Si(CH3)3 on Mo(110) by rev-vdW-DF2 -> d_min(C–Mo), adsorbate C to surface Mo 2.63 angstrom, d_min(H–Mo), adsorbate H to surface Mo 2.12 angstrom, d_min(Si–Mo), adsorbate Si to surface Mo 2.63 angstrom, maximum C–Si bond distance in the adsorbate 1.93 angstrom